DFT results

scattering in proportion to the density of states in r2SCAN with spin-orbit coupling run on HfS3 [P2_1/m], temperature: 600, doping: 21 finished: Seebeck coefficient with 10²¹ electrons per cm³ at 600 K, with scattering in proportion to the density of states = -35 μV/K, Seebeck coefficient with 10²¹ holes per cm³ at 600 K, with scattering in proportion to the density of states = 85 μV/K
r2SCAN with independent particles and HSE06's gap, where absorption reaches 1 per μm run on Ba2(O2)F2 [C2/m], gap: HSE06, wavelength: 589, thickness: 500 finished: photon energy at which absorption reaches 1 per μm = 5.28 eV